Simulation summary

PBEsol gives a neutral V_O center (site 3 of 4) in ordered Ge0.5Si0.5O2 [P21, no. 4] (24 atoms/cell) a mean outward displacement of first-shell atoms from the defect site of -0.307 Å and a largest atomic shift in the host crystal of 0.842 Å.
r2SCAN predicts that the (110) surface of rock-salt ScN [Fm-3m, no. 225] (film 16.0 angstroms in thickness) has an electron affinity χ of 3.02 eV.
r2SCAN predicts that Mg2Hg2Se2TeS [Pm, no. 6] has a hole effective mass (harmonic mean over directions) of 0.195 m_0.
r2SCAN gives the (10-10) surface of niobium carbide NbC [P63/mmc, no. 194] (film 10.8 angstroms in thickness) a surface energy γ of 2.63 J m-2. When NbC (Fm-3m) is measured, the mean surface energy is 2.35 J/m².